Simulation summary

[rev-vdW-DF2] C₂H₄ on C-precovered Ir(111) (3.9 C/nm²), 1.03 nm² cell (remark: the search may have missed a lower arrangement of the layer): net charge of the adsorbed species by Bader analysis = -0.07 e, change in work function due to adsorption = -0.36 eV, highest harmonic wavenumber of the adsorbate = 3047 cm^-1
[hybrid DFT (HSE06)] 3R-MoS2 (R3m), interstitial Fe (remark: a lower state may be missing; less sure for a partly filled d or f shell; this method missed its lab check): (2+/+) CTL above the VBM = 0.39 eV, (2+/+) CTL below the CBM = 0.94 eV
[ωB97M-V/C-PCM//B3LYP-D4] Si(OH)₂(CH₃)(NHSiH₃) + HF → SiF(OH)₂(CH₃) + SiH₃(NH₂) (in water), undissociated molecules at 1 mol/L in pure water, no explicit solvent (remark: checked against only a few measurements): Gibbs free energy change for the reaction at 25 °C = -78.0 kJ mol⁻¹
[HSE06+rVV10 on r2SCAN+rVV10 geometries] Ru adatom on free-standing single-layer 1H-MoS₂ under 4% biaxial tensile strain, with one S vacancy in the top face and one in the bottom face as close as possible (remark: the same calculation in r2SCAN+rVV10 missed its lab check): maximum binding energy over all sites, relative to the free atom (positive = bound) = 5.51 eV, saddle-point energy for permeation relative to the free atom = -4.81 eV, energy at the most stable site relative to an adatom on the pristine sheet = -2.75 eV, energy at the through-sheet saddle point with respect to an adatom on the defect-free sheet = -2.04 eV